NaScTe2 (I41/amd, #141) was studied in r²SCAN, of the electrons alone, at long wavelengths, where its optical index n equals 3.020 and its birefringence magnitude equals 0.092. Within hybrid DFT (HSE06), PtGeTe (P213) is found to have a calculated direct gap E_g^dir of 0.89 eV. LiSi2As3 (Cc) was studied in hybrid DFT (HSE06), where its calculated bandgap equals 1.24 eV. Within DD-r²SCANH with spin-orbit coupling, CdAlSbTe (P3m1, #156) is found to have a DD-r²SCANH direct–fundamental gap difference E_g,dir − E_g of 0.00 eV. Within hybrid DFT (HSE06), Ge2O3Te (Ima2, #46) is found to have a calculated direct gap E_g^dir of 2.95 eV. Within r²SCAN+rVV10, HgUO4 (R-3m, #166) is found to have a net magnetization of 0.00 μ_B/atom. Within DFT (r2SCAN), Mg2Sn(CN2)N2 (P-3m1, #164) is found to have a net magnetization of 0.00 μ_B/atom. Within DFT (r2SCAN), Li5Zn2P3 (P3m1, #156) is found to have a net magnetization of 0.00 μ_B/atom. RbHgCl (P4/nmm) was studied in r²SCAN+rVV10, where its −Re(ε)/Im(ε) at a wavelength of 633 nm equals 0.00 and its R at 633 nm equals 19 %. Within DFT (r2SCAN), TiSiAs (P4/nmm, #129) is found to have a lowest principal resistivity ρ_min at 300 K (phonon scattering only) of 16.44 μΩ-cm, a ratio of the resistivity along the least conductive direction to that along the most conductive of 4.66, a phonon contribution to the resistivity at 77 K (Ziman formula, r2SCAN meta-GGA) of 2.58 μΩ-cm, a r2SCAN relative temperature coefficient of the electron-phonon resistivity, d(ln ρ)/dT, at 300 K of 0.39 % per K, a Drude relaxation time at 300 K (r2SCAN) of 10.1 fs and a Drude plasma frequency calculated with r2SCAN of 4.66 eV. Within optB86b-vdW, Na3AgBr4 (Pm-3m) is found to have a cell volume per atom of 25.4 Å³/atom. K2(N3)Cl (R-3m, #166) was studied in r²SCAN+rVV10, where its net magnetization equals 0.00 μ_B/atom. Within hybrid DFT (HSE06), LiSrBi (P4/nmm, #129) is found to have a cell volume per atom of 29.3 Å³/atom. Within r²SCAN+rVV10, CaBiO3 (R3, #146) is found to have a density of 6.67 g/cm3, a formation energy with respect to competing phases of 24 meV atom⁻¹ and an atomisation energy per atom of 4.72 eV atom⁻¹. Within HSE06+D3, Zr2Se3S3 (Pm) is found to have a calculated direct gap E_g^dir of 1.49 eV, a density of 5.09 g/cm3 and a formation energy with respect to competing phases of 26 meV atom⁻¹. Within r²SCAN+rVV10, HfTiO4 (P2/c) is found to have a calculated bandgap of 3.52 eV. In the lab, HfTiO4 (orthorhombic, Pbcn) shows an optical gap of 3.42 eV (nanostructure, nanocrystalline sputtered film, allowed indirect transition, optical transmission). wurtzite-stannite copper cadmium germanium sulfide (Pmn21, #31) was studied in DFT (r2SCAN), where its effective hole mass m_h* along the direction of largest mass equals 1.90 m_0, its separation ΔE between the top valence band and the next lower band at the hole band edge equals 0.08 eV, its minimum CB to CB+1 separation ΔE_min around the CBM equals 0.61 eV, its minimum energy spacing between the highest and second-highest valence bands near the band edge equals 0.00 eV and its heaviest directional mass among electrons and holes equals 1.90 m_0. RbNdO2 (R-3m, #166) was studied in hybrid DFT (HSE06) (remark: 4f levels left out), where its calculated bandgap equals 4.84 eV. Within DFT (r2SCAN), ZnMoO4 (zinc molybdate) (P-1, #2) is found to have a formation enthalpy of -1.98 eV atom⁻¹. Measurements on it find a formation enthalpy of -1139.7 kJ/mol. Rb3(SeO4)F (P-43m, #215) was studied in hybrid DFT (HSE06), where its calculated bandgap equals 6.02 eV. ScZn2Ge (P4/mmm, #123) was studied in r²SCAN with the coupling to phonons, where its γ (r2SCAN) equals 3.23 mJ/(mol K²). Within anisotropic Eliashberg theory in PBEsol, Ti4PbC2Bi (P-6m2) is found to have a T_c obtained by solving the anisotropic Eliashberg equations of 0.2 K. ordered K2.5Na2.5GaO4 (Pmc21, #26) (temperature: 200) was studied in DFT (r2SCAN), where its r2SCAN Boltzmann-transport lattice thermal conductivity κ_l along the best-conducting direction at 200 K equals 1.22 W/(m·K), its average LTC at 200 K excluding isotope scattering, from r2SCAN Boltzmann transport calculations equals 1.08 W/(m·K), its four-phonon contribution to the total scattering rate of heat-carrying phonons at 200 K (BTE, r2SCAN) equals 12 % and its Λ at κ_cum/κ_L = 0.5 (r2SCAN phonon BTE, 200 K) equals 4.0 nm. Within DFT (r2SCAN), PtGeSe (P213) (temperature: 300) is found to have a four-phonon contribution to the total scattering rate of heat-carrying phonons at 300 K (BTE, r2SCAN) of 2 %, a Λ at κ_cum/κ_L = 0.5 (r2SCAN phonon BTE, 300 K) of 138.4 nm and a relative increase in r²SCAN κ_lat at T = 300 K on removing phonon-isotope scattering of 3.8 %. Li4AgH3 (P3m1, #156) was studied in vdW-DF3-opt2, where its density equals 2.85 g/cm3, its formation energy with respect to competing phases equals 38 meV atom⁻¹ and its Fermi-level density of states equals 0.11 per eV per atom. SrZrSe2 (P4/mmm, #123) (wavelength: 633, thickness: 10) was studied in DFT-PBEsol, where its a* equals 32, its b* component in CIE L*a*b* color space equals -9, its CIELAB chroma C*_ab equals 33, its planar-surface α_s equals 46 %, its visible light transmittance of a film 10 nm thick equals 82 % and its width of the hyperbolic energy window equals 0.00 eV. Zr2NS2Cl (P-3m1, #164) was studied in r²SCAN+rVV10, where its formation enthalpy equals -1.99 eV atom⁻¹. RaPt (Pm-3m, #221) was studied in DFT-PBE, where its cell volume per atom equals 30.6 Å³/atom. Within DFT-PBEsol, BaZrCl6 (R-3, #148) is found to have a density of 3.05 g/cm3. Measurements on BaZrCl6 (phase not stated) find a density of 3.15 g/cm³ (298 K). Li4Ba3SrF12 (Im-3m) was studied in DFT (r2SCAN), where its optical dielectric constant calculated with r2SCAN equals 2.46. Within hybrid DFT (HSE06), PbHgSiS4 (I-4, #82) is found to have a net magnetization of 0.00 μ_B/atom. NaSbS2 (sodium antimony disulfide) (Pm, #6) was studied in DFT (r2SCAN), where its electron effective mass equals 0.16 m_0.